Simulation summary

| Formula | System | Theory | Remark | O 1s binding energy relative to the average for oxygen in the defect-free film [eV] |
|---|---|---|---|---|
| amorphous InGaZnO4 of low density (4.75 g/cm³) | O atom (of a hydroxyl; neighbours In at 2.13 Å (which has 5 O), In at 2.14 Å (6 O); H at 0.965 Å; 0.96 Å from the defect) at interstitial H (charge +1; as a hydroxyl; nearest metals In at 2.6 Å, In at 2.7 Å, Zn at 3.0 Å, Zn at 3.6 Å and Zn at 3.8 Å) | HSE06 ΔSCF on r²SCAN geometries | a learned potential made the glass; without the cell's charged background, about 0.2 eV higher per unit of positive charge | 2.07 |